Calculated properties

Compound	Space group	Case	Functional	Result
ZrBr2	R-3	(10-11) surface, 14.5 Å film	r²SCAN	electron affinity 4.4 eV
rocksalt ScSe	-	(110) surface, 21.0 Å thick layer	r²SCAN+D3(BJ)	density of states within about 0.2 eV of the Fermi level 0.618 states/eV per atom